Q: What does rev-vdW-DF2 give for CH3 on Ru(10-15) in the presence of preadsorbed Cp (1.8 × 10¹⁴ cm⁻²) (1.69 nm² cell)?
A: The smallest bond length between C of the adsorbate and Ru of the surface is 2.15 Å, the smallest bond length between H of the adsorbate and Ru of the surface is 2.00 Å and the longest C-H bond length in the adsorbate is 1.15 Å.